Calculated properties

[PBEsol] Ba2N (R-3m, no. 166), (11-20) facet, 10.1 Å film: electronic density of states near the Fermi level (within about 0.2 eV) = 0.386 states/eV per atom
[r2SCAN] TaVN2 (Imm2), (100) surface, 7.1 Å film: electronic density of states near the Fermi level (within about 0.2 eV) = 0.591 states/eV per atom